At the r2SCAN level, Ia-3 In2O3 with 9.5×10²⁰ Ga atoms/cm³ occupying 3.12% of the In positions (periodic array of neutral dopants, site beside 6 O, at the undoped r2SCAN lattice, site symmetry -3) (remark: not checked against measurements; another form is close in energy, and other methods may prefer it) shows a mean nearest-neighbor distance of Ga of 2.049 Å, a displacement of Ga from the lattice site of 0.00 Å, a mean nearest-neighbor distance of the replaced atom in the undoped host of 2.183 Å, a mean linear lattice strain if the cell were freed of -0.268 %, a linear lattice strain per dopant density of -2.81 Å³ and a calculated change in the band gap from the dopants' lattice strain alone of 0.046 eV. According to r2SCAN, cubic SiC (3C, F-43m) with 6.25% of the silicon atoms replaced by gallium (3.0×10²¹ cm⁻³) (periodic array of neutral dopants, at the undoped r2SCAN lattice, site symmetry -43m) (remark: not checked against measurements) has a mean nearest-neighbor distance of Ga of 1.997 Å, a displacement of Ga from the lattice site of 0.00 Å and a mean nearest-neighbor distance of the replaced atom in the undoped host of 1.887 Å. At the r2SCAN level, cubic SiC (3C, F-43m) with 3.12% of the carbon atoms replaced by gallium (1.5×10²¹ cm⁻³) (periodic array of neutral dopants, at the undoped r2SCAN lattice, site symmetry -43m) (remark: not checked against measurements) shows a mean nearest-neighbor distance of Ga of 2.162 Å, a displacement of Ga from the lattice site of 0.00 Å, a magnetic moment per dopant of 0.99 μB and a mean nearest-neighbor distance of the replaced atom in the undoped host of 1.887 Å. According to r2SCAN, gallium-doped SiGe (F-43m) with a dopant concentration of 8.7×10²⁰ atoms/cm³ (3.7% of the silicon replaced) (ordered alloy, periodic array of neutral dopants, at the undoped r2SCAN lattice, site symmetry -43m) (remark: not checked against measurements) has a mean nearest-neighbor distance of Ga of 2.414 Å, a displacement of Ga from the lattice site of 0.00 Å and a mean nearest-neighbor distance of the replaced atom in the undoped host of 2.402 Å.